## reaction Ir(EtCp)(chd)* → Ir(EtCp)* + chd* on Ir(111) precovered with 1.2 (EtCp) per nm², 1.61 nm² cell, chd: 1,3-cyclohexadiene
r2SCAN+rVV10//rev-vdW-DF2 results
remark: the same calculation in rev-vdW-DF2 missed its lab check on clean surfaces' barriers
E_TS − E_IS, with the adsorbed reactant as initial state: 2.82 eV
transition-state energy referenced to the vapour-phase reactant: 1.49 eV

## the reaction SiI3CH3* → CH3* + SiI3* on Si-terminated TiSi(210) (axes b < c < a)
harmonic transition-state theory on r2SCAN+rVV10//rev-vdW-DF2 results
remark: the same calculation in rev-vdW-DF2 missed its lab check on barriers; an adsorbate has partly split; only an estimate, as no saddle converged; further bonds break past the saddle
base-10 logarithm of the forward reaction rate constant in s⁻¹ at 200 °C: -2.1
base-10 logarithm of the forward reaction rate constant in s⁻¹ at 300 °C: 0.6
base-10 logarithm of the forward reaction rate constant in s⁻¹ at 400 °C: 2.5
log10 k_b (s⁻¹ per site, unit coverages) at 300 °C: 2.6